wurtz-stannite AgCd2GaS4, structure from r2SCAN relaxation by evGW0 → theoretical E_g^dir 2.58 eV [measured: optical gap = 2.15 eV (orthorhombic, 300 K)]
CrB [Cmcm] by r²SCAN+D3 → E_form -0.45 eV per atom [measured: formation enthalpy = -75.3 kJ/mol (298.15 K)]
baghdadite (Ca3ZrSi2O9) by hybrid DFT (HSE06) → electronic dielectric constant 2.98
K3SmGa3B12S12I [P6322], on the r2SCAN structure by PBE0 (remark: 4f levels left out) → theoretical E_g^dir 4.17 eV [measured: optical gap = 2.35 eV (diffuse reflectance)]
beta-CdP2 by r²SCAN+D3 → electronic dielectric constant 8.92 [measured: CdP2 (tetragonal): electronic permittivity = 8.1 (single crystal, in the basal plane, 300 K, infrared reflectivity oscillator fit)]
α-CaF2 by DFT (PBEsol) → elastic modulus C33 166 GPa, elastic modulus C44 32.9 GPa, elastic modulus C66 32.9 GPa [measured: C44 = 33.9 GPa (293 K), C66 = 33.8 GPa (fluorite, single crystal)]
hcp Re by DFT (r2SCAN) → elastic modulus C33 710 GPa, elastic modulus C44 157 GPa, elastic modulus C66 182 GPa [measured: C33 = 683 GPa (hcp), C44 = 162.5 GPa (single crystal, 298 K, adiabatic), C66 = 171.4 GPa (hexagonal, single crystal, 298 K)]
Au2 Hf1 [I4/mmm] by PBE+D3 → length of lattice vector a 3.533 Å, cell length c 8.719 Å [measured: a = 3.527, c = 8.663 Å (MoSi2 type)]